Calculated properties

## NbAgCo$_4$ (No. 216)
TM results
density of states N(E) averaged over approximately E$_F$ ± 0.2 eV: 1.193 states/eV per atom
spin polarization around the Fermi energy: -53.58 %
maximum site-projected spin moment: 1.194 μB